First-principles data

Rh5ZnAl4 (P4/mmm) was studied in r2SCAN, where its worst-axis resistivity scaling figure of merit ρ_0 × λ equals 25.9 ×10⁻¹⁶ Ω m².